DFT results

rev-vdW-DF2 run on In at one N site 0.8 Å deep in the N-terminated ε-TaN(10-11) slab, structural relaxation displaces indium from the site finished: vertical offset of In above the highest atoms of the clean substrate = 1.05 Å, off-site relaxation distance of indium = 1.94 Å, d_min(In–N) = 2.42 Å, d_min(In–Ta) = 2.87 Å, atoms-in-molecules (AIM) charge of indium = 0.01 e, maximum displacement of the host atoms = 0.14 Å